DFT results

Formula & Case & Method & Remark & Result \\
\hline
clean Cu(111) surface & reaction Si2Cl6 → Si(SiCl3)Cl2* + Cl*, 0.88 nm² supercell & optB88-vdW//r²SCAN+rVV10 & r2SCAN+rVV10 missed its lab check on barriers; a lower, reacted state exists & activation barrier (from the adsorbed state) 0.81 eV \\
H-terminated Ge(100)-(2×1) (one H per dimer atom) & etch step (*Ge)2(*GeH)GeH + H2O(g) + H2O(g) → (*Ge)2(*GeH)Ge(OH) + H2(g) + H2O(g) (H2O replacing H, with a second H2O as the proton's relay), 1.28 nm² surface cell & rev-vdW-DF2//r²SCAN+rVV10 & r2SCAN+rVV10 missed its lab check on barriers & activation barrier (from the adsorbed state) 1.51 eV; transition-state energy (relative to the separated reactants) 0.92 eV; reverse barrier (from the adsorbed products) 1.50 eV; overall barrier (largest rise from any state to a later one, desorption included) 1.51 eV \\
hydroxylated anatase-phase TiO2(001) at a terminal OH density of 4.7 nm⁻² & etch step *Ti + *OH + HF(g) + H2O(g) → *Ti-F + H2O(g) + H2O(g) (HF turning OH into H2O, with H2O as the proton's relay), 1.28 nm² surface cell & RPBE//r²SCAN+rVV10 & not checked against measurements & activation barrier (from the adsorbed state) 0.89 eV; transition-state energy (relative to the separated reactants) 0.05 eV \\
clean TiN(100) surface & reaction Ru(chd)(CO)3 → C9H7O3Ru* + H* (by C-H scission, on the surface's metal atoms; Ru(chd)(CO)3 = tricarbonyl(1,3-cyclohexadiene)ruthenium), 1.16 nm² supercell & optB88-vdW//r²SCAN+rVV10 & r2SCAN+rVV10 missed its lab check on barriers; a higher saddle may lie on the way & activation barrier (from the adsorbed state) 1.18 eV; transition-state energy (relative to the separated reactants) -0.16 eV \\
AlN(10-10), outermost Al atoms each bonded to one NH2, outermost N atoms each bonded to one H & reaction N-H* + Hf(NMe2)4 → N-Hf(NMe2)3* + HNMe2 (first ligand exchange), 0.93 nm² surface cell & r²SCAN+rVV10 & this method missed its lab check on barriers; a higher saddle may lie on the way; crowded by its periodic images & activation barrier (from the adsorbed state) 0.71 eV; transition-state energy (relative to the separated reactants) -0.38 eV; reverse barrier (from the adsorbed products) 0.82 eV; overall barrier (largest rise from any state to a later one, desorption included) 0.71 eV \\
GaN(0001) with 75% of the surface Ga atoms terminated by OH and 25% by H2O & etch step *Ga + *OH + HCl(g) → *Ga-Cl + H2O(g) (HCl turning OH into H2O), 1.05 nm² surface cell & ωB97M-V//r²SCAN+rVV10 & not checked against measurements; a higher saddle may lie on the way; other bonds change too; the polar slab has an unscreened field; the saddle covers only a later part of the step; the saddle may be that of another motion; the surface is metastable, as it has a lower form & activation barrier (from the start of the path) 0.05 eV; transition-state energy (relative to the separated reactants) -0.37 eV \\
Si(001)-(2×1):Cl & reaction H(g) + Cl* → HCl(g) (abstraction by a radical) at a surface Si atom, 2.36 nm² surface cell & r²SCAN+rVV10 & this method missed its lab check on barriers & activation barrier (from the adsorbed state) 0.25 eV; transition-state energy (relative to the separated reactants) 0.18 eV; reverse barrier (from the adsorbed products) 0.73 eV; overall barrier (largest rise from any state to a later one, desorption included) 0.25 eV \\
Ag(111) with 0.9 Cl per nm² on its terrace & etch step *Ag + *Cl → AgCl(g) (the Ag is an adatom, and takes Cl from the terrace), 1.15 nm² cell & RPBE//r²SCAN+rVV10 & not checked against measurements; the saddle may be that of another motion & activation barrier 0.05 eV; reverse barrier (from the adsorbed products) 0.02 eV; overall barrier (largest rise from any state to a later one, desorption included) 1.08 eV \\